DFT results

Within transition-state theory on optB88-vdW//r2SCAN+rVV10, dimethylbis(methylcyclopentadienyl)hafnium adsorbed on a full inhibitor layer of butanethiol (bound by BuSH → C4H9S* + ½ H2; 6.1 per nm²) on clean W(110) surface (1.48 nm² supercell, gas pressure 10 Pa) (remark: not checked against measurements; with estimated vibrations) is found to have a log10 θ_eq of the intact molecule at 250 °C, neglecting reactions of -8.8.